Computed values

[PBE] TiWAl6 in P4/mmm, tetragonal, neutral carbon interstitial, supercell size: 32 atoms, reference: pure elements: E_f = 1.23 eV
[PBE+SOC] Hf4Nb2CN5 in P-3m1, O substituting for N (site 3 of 3), 20% O: DOS within ~0.4 eV of EF = 0.290 states/eV per atom